Formula & Space group & System & Functional & Remark & Surface energy per unit area [J m-2] \\
\hline
NiIr(110) surface & P4/mmm & 11.3 Å thick film & DFT-PBE & - & 2.6 \\
MgZnO2 & P3m1 & (11-20) surface, 8.2 Å film & DFT (LDA) & doubtful: it includes the strain energy of another functional's geometry & 1.5 \\
YCo$_2$B$_2$(101) surface & I4/mmm & 6.6 Å thick film & DFT-PBE & - & 2.4 \\
rock-salt MgSe & Fm-3m & (110) surface, 3.9 Å film & WC & doubtful: it includes the strain energy of another functional's geometry & 0.6 \\
L10 iron platinum(101) surface & P4/mmm & 10.9 Å thick film & DFT-PBEsol & - & 2.1 \\
Ti2IrNiSi2 & Pmn21 & (100) surface, 3.7 Å film & DFT-PBEsol & - & 2.6 \\
Sc$_2$Pt(001) surface & Pnma & 16.5 Å thick film & PET-MAD-S 1.6 (machine-learned potential) & - & 1.4 \\
CoPdGe$_2$(100) surface & Pmn2$_1$ & 10.2 Å thick film & DFT-r2SCAN & doubtful: it includes the strain energy of another functional's geometry & 1.5 \\
GaAlAsSb & P3m1 & (11-20) surface, 4.2 Å film & PET-OMAD-S (machine-learned potential) & - & 0.5 \\
CuAgBr$_2$(11$\bar{2}$0) surface & R3m & 8.1 Å thick film & PBE+D3(BJ) & doubtful: it includes the strain energy of another functional's geometry & 0.2 \\
cobalt diphosphide (CoP$_2$) & P2$_1$/c & (010) facet, 5.5 Å thick film & PW91 & doubtful: it includes the strain energy of another functional's geometry & 1.6 \\
SrCaZn4P4 & C2/m & (010) surface, 6.0 Å film & PW91 & doubtful: it includes the strain energy of another functional's geometry & 0.8 \\
HfZr(11$\bar{2}$0) surface & P$\bar{6}$m2 & 7.9 Å thick film & PET-OMat-S (machine-learned potential) & - & 1.8 \\
germanium triphosphide (GeP$_3$) & R$\bar{3}$m & (10$\bar{1}$1) facet, 15.4 Å thick film & DFT-PBE & doubtful: it includes the strain energy of another functional's geometry & 0.5 \\
TaWGe$_2$Si$_2$(010) surface & Amm2 & 7.0 Å thick film & DFT-PBEsol & - & 2.2 \\
NbMo(100) surface & Cmmm & 4.8 Å thick film & DFT-PBE & - & 3.0 \\
Hf$_3$Co$_2$Ge$_3$(001) surface & Cmcm & 19.7 Å thick film & DFT-PBEsol & - & 1.9 \\
ZrGa$_3$(100) surface & I4/mmm & 7.8 Å thick film & DFT-PBE & - & 1.5 \\
Hf$_2$Ta$_3$(100) surface & C2/m & 13.8 Å thick film & rev-vdW-DF2 & - & 2.1 \\
byströmite (magnesium antimonate) & - & (100) facet, 9.4 Å thick film & DFT-PBE & doubtful: it includes the strain energy of another functional's geometry & 1.1 \\
Co$_2$Al$_5$(100) surface & C2/m & 11.1 Å thick film & DFT-PBE & doubtful: it includes the strain energy of another functional's geometry & 1.5 \\
Cu2InAlO4 & R-3m & (11-20) surface, 7.7 Å film & SevenNet-0 (machine-learned potential) & - & 0.6 \\
TiAl$_2$(100) surface & Cmmm & 5.9 Å thick film & MACE-MPA-0 (machine-learned potential) & - & 1.7 \\
dialuminum trisulfide (Al$_2$S$_3$) & R$\bar{3}$c & (0001) facet, 5.4 Å thick film & DFT-r2SCAN & doubtful: it includes the strain energy of another functional's geometry & 0.5 \\
YInN$_2$(110) surface & P4/mmm & 9.6 Å thick film & PW91 & doubtful: it includes the strain energy of another functional's geometry & 0.8 \\
hafnium zirconate (HfZrO$_4$) & Pmmn & (010) facet, 3.6 Å thick film & PET-MAD-S 1.6 (machine-learned potential) & - & 1.1 \\
CaCuAlSb$_2$(11$\bar{2}$0) surface & P3m1 & 6.6 Å thick film & DFT-PBE & doubtful: it includes the strain energy of another functional's geometry & 0.5 \\
TiIrSi$_2$(010) surface & Pmc2$_1$ & 4.6 Å thick film & vdW-DF-cx & doubtful: it includes the strain energy of another functional's geometry & 2.0 \\
MoSiC$_2$(11$\bar{2}$0) surface & P3m1 & 9.4 Å thick film & vdW-DF & doubtful: it includes the strain energy of another functional's geometry & 1.9 \\
zinc-blende ZnS & F-43m & (110) surface, 9.5 Å film & PET-MAD-S 1.6 (machine-learned potential) & - & 0.5 \\
Al$_3$Ag(111) surface & Pm$\bar{3}$m & 18.8 Å thick film & RPBE & doubtful: it includes the strain energy of another functional's geometry & 0.5 \\
rock-salt yttrium monoantimonide(110) surface & Fm$\bar{3}$m & 10.8 Å thick film & DFT-r2SCAN & doubtful: it includes the strain energy of another functional's geometry & 1.2 \\